Computed values

Compound  Case  Theory  Remark  E_seg vs. substitutional solute in bulk HfO2 (E_seg < 0: segregation favored) [eV]
monoclinic HfO2 (101) twin boundary, N on O site  solute on the O sublattice 1.8 Å from the boundary plane, charge state -1, coverage one atom per 0.82 nm²  DFT (r2SCAN)  not checked against measurements; no finite-size charge correction  -0.20